First-principles data

We ran r2SCAN on Ti5Sb3 (space group P63/mcm) and found that its K$_0$ is 108 GPa.
We ran r²SCAN+rVV10 on Co3Se4 (space group C2/m) and found that its K$_0$ is 88 GPa.
When K7NaSn2Ge6 (space group Pa-3) is calculated with r2SCAN, the K$_0$ is 15 GPa.
When BiAsO3 (space group P21) is calculated with r²SCAN+D4, the K$_0$ is 28 GPa.